Formula & Symmetry & Case & Method & Remark & Result \\
\hline
La$_5$TlSe$_8$ & I-4 & - & r2SCAN+rVV10 & - & ΔE$_f$ -2.2 eV atom⁻¹ \\
Ga2TeS2 & I41md & start: r²SCAN & GW (G₀W₀@r2SCAN) & - & theoretical E$_g$ 3.5 eV \\
V-phase AlSc$_2$Si$_2$ & - & - & r2SCAN+rVV10 & - & γ (most stable face and termination) 1.39 J/m²; work function of the most stable termination of the lowest-energy surface 4.58 eV \\
In$_4$Se$_3$S$_2$ & C2/m & - & r2SCANh & - & mean atomic volume 26 Å3/atom \\
ScRbO$_2$ & P6$_3$/mmc & - & NEVPT2 & - & ⁴A2→⁴T2 transition energy of Cr³⁺ 1.827 eV; Cr³⁺ ⁴T1(F) band energy 2.80 eV \\
PtLa & Cmcm & - & r2SCAN+rVV10 & - & net magnetic moment μ 0.0 μB/atom \\
ordered Mg$_{0.5}$Zn$_{0.5}$Te$_{0.5}$Se$_{0.5}$ & P3m1 & - & DD-RSH-CAM with spin-orbit coupling & - & theoretical DD-RSH-CAM minimum direct gap minus fundamental gap 0.00 eV \\
ordered CuAlSe$_{0.5}$S$_{1.5}$ (001) surface & C2 & - & DFT (r2SCAN) & from the mean of two faces 0.4 eV apart & EA (semi-local DFT) 3.53 eV; VBM depth below vacuum (semi-local functional) 5.53 eV \\